Simulation summary

| Crystal | Symmetry | Theory | Result |
|---|---|---|---|
| Zr2FeNiSb2 | R3m | DFT (r2SCAN) | hole effective mass in the ab plane 1.1 mₑ; effective mass of holes in the c direction 1.6 mₑ |
| MnGa2TeO8 | Cmmm | r2SCAN+U | Mn–O nearest-neighbor distance 1.87 Å; Ga–O nearest-neighbor distance 1.90 Å; Te–O nearest-neighbor distance 1.92 Å |
| Mo2Co5Ir | Amm2 | DFT (r2SCAN) | total magnetic moment per atom 0.0 μ_B/atom |
| Pd8SbTe2 | C2/m | DFT (r2SCAN) | interband imaginary permittivity ε″ at 3 eV 11; interband imaginary permittivity ε″ at 5 eV 6.2 |